First-principles data

Task: estimate the r2SCAN+rVV10 result for zinc silicate (space group R-3).
Answer: static dielectric constant 6.9
Experiment gives it a static permittivity of 6.6 (willemite, ceramic, at microwave frequency).

Q: What does DFT-r2SCAN give for NaLuO2 (space group R-3m)?
A: The static dielectric constant is 13.4.

Task: estimate the DFT-r2SCAN result for Be7Al2S10 (space group C2).
Answer: static dielectric constant 7.5

Task: estimate the DFT-r2SCAN result for hexagonal barium chloride.
Answer: static dielectric constant 10.8
Experimentally, BaCl2 (Pnma) has a static permittivity of 9.81 (298 K).